Simulation summary

According to DFT (PBEsol), the point defect Au_Ag in strontium silver selenide SrAg3Se3 [No. 148] (1 out of 12) has a substitution energy of 0.34 eV.
At the r2SCAN meta-GGA level, the point defect C_N (site 2 of 8) in In2Zn3Ge3N8 [No. 6] (1 out of 16) shows a substitution energy of 2.11 eV.
At the HSE06 hybrid DFT level, the point defect Pb_La in LTO CuLa2O4 (1 out of 8) shows a substitution energy of 6.62 eV.
According to r2SCAN meta-GGA, the point defect Au_Zn in BaZnSn2 intermetallic [No. 15] (1 out of 8) has a substitution energy of -0.53 eV.
At the DFT (PBEsol) level, the point defect Li_Zr in cubic perovskite ZrBaO3 (1 out of 8) shows a substitution energy of 11.15 eV.
At the HSE06 hybrid DFT level, the point defect Pt_Pb in lead oxide PbO2 [No. 62] (1 out of 8) shows a substitution energy of 0.74 eV.
According to GAM, the point defect Cr_Mn (site 2 of 2) in MnSb2Te4 [No. 2] (1 out of 4) (remark: not the ground state; doubtful: it includes the strain energy of another functional's geometry) has a substitution energy of 0.64 eV.
At the DFT (PBEsol) level, the point defect N_C (next to 4 Si) in TiTa2Si2C5 [No. 156] (1 out of 15) shows a substitution energy of -1.35 eV.
According to MACE-MPA-0 (machine-learned potential), the point defect As_Sb in barium platinum antimonide Ba6PtSb2 [No. 157] (1 out of 6) has a substitution energy of 0.10 eV.
According to mBEEF, Ru substituting for Si in Mg2SiO4 [Cmc21] (1 in 6) (remark: doubtful: it includes the strain energy of another functional's geometry) has a substitution energy of 5.18 eV.
At the HSE06 hybrid DFT level, the point defect B_Ge (site 2 of 2) in ordered Sn0.25Ge0.75O2 [No. 5] (1 out of 6) shows a substitution energy of 0.94 eV.
According to DFT (PBEsol), the point defect Al_Ni in Zr2Ni2Ag intermetallic [No. 127] (1 out of 12) has a substitution energy of 0.47 eV.